Calculations on ordered Ga₀.₅Al₀.₅N [C2/m] with r2SCAN meta-GGA yield an elastic Debye temperature of 681.4 K. With r2SCAN meta-GGA, we obtain for WNiP [P6̄2m] (-2.4% uniaxial strain along [0001]) a lattice constant a of 5.839 Å, a lattice constant c of 3.679 Å, a density of 12.54 g/cm³, a mean distance to the nearest neighbour of 2.301 Å, a shortest distance from W to its first shell of neighbours of 2.413 Å and a longest distance from W to its first shell of neighbours of 3.048 Å. Calculations on Mo₂W₂S₇Te [P3m1] (+1.6% uniaxial strain along [11-20], other dimensions held) with rev-vdW-DF2 (remark: doubtful: the gap is so narrow that the bands may be inverted) yield a hole mass (harmonic mean over directions) of 1.129 m_e. With WC, we obtain for Si [C2/m] (+3.6% biaxial strain in the (010) plane) a hole mass (harmonic mean over directions) of 0.264 m_e. In experiments on unstrained Si (Fd-3m), the hole mass is 0.537 m_e.